ordered Hf0.5Zr0.5O2 (space group P2_1/m), under biaxial strain of +2.4% in the (010) plane | DFT-PBE | volume 11.7 A^3/atom
In3PAs2 (space group P3m1) | PBE+D3(BJ) | volume 27.8 A^3/atom